N_O point defect in R3c LiNbO₃, located at the 180° domain wall with wall plane (11-20), the Y wall, charge -1, defect at (0.625, 0.875, 0.25) of the non-polar parent's rhombohedral cell, one defect per 82 Å² of wall
functional: r2SCAN on r2SCAN+rVV10 geometries
remark: not checked against measurements; uncorrected for its images' field, which can attract the wall
activation energy for the domain wall to step through the defect (easier direction): 0.122 eV
energy barrier for the DW to step through the point defect, hard direction of motion: 0.236 eV
overall energy barrier for the domain wall to pass the defect, easier direction: 0.214 eV
E_a for domain-wall motion past the defect (overall, hard direction): 0.248 eV

Hf_Ti at the 180° (100) domain wall in tetragonal PbTiO₃, with a and b clamped to SrTiO3, charge 0, defect at (0.5, 0.5, 0.5) of the non-polar parent's cell, one defect per 65 Å² of wall, wall moving held flat
functional: r2SCAN on r2SCAN+rVV10 geometries
remark: not checked against measurements
activation energy for the domain wall to step through the defect (easier direction): 0.219 eV
energy barrier for the DW to step through the point defect, hard direction of motion: 0.219 eV
overall energy barrier for the domain wall to pass the defect, easier direction: 0.414 eV
E_a for domain-wall motion past the defect (overall, hard direction): 0.414 eV
barrier to domain-wall motion in the defect-free reference, same wall area: 0.331 eV